Computed values

[rev-vdW-DF2] surface-bound SiCl2N(C(CH3)(NCH(CH3)2))(CH(CH3)2) on the Si-terminated (111) facet of CoSi2: longest silicon-chlorine bond length in the adsorbate = 2.13 Å
[rev-vdW-DF2] cyclo[C(CH3)(SiCl2)CHCHCHCH] adsorbed on Si-terminated ZrSi2(021) (axes c < a < b): longest silicon-chlorine bond length in the adsorbate = 2.15 Å